Simulation summary

| compound | symmetry | functional | volume [Å³/atom] |
|---|---|---|---|
| YSc$_{2}$AlN$_{4}$ | Pmmm | optB88-vdW | 11.6 |
| Ti$_{4}$RuAu | P4/mmm | optPBE-vdW | 16.4 |